Simulation summary

Ag<sub>4</sub>C<sub>4</sub>N<sub>4</sub>TeS<sub>3</sub> (Pm, no. 6)
functional: vdW-DF2
remark: doubtful: it includes the strain energy of another functional's geometry
enthalpy of mixing ΔH<sub>mix</sub> from the Pnnm end members AgCNS and AgCNTe: 9.265 meV/atom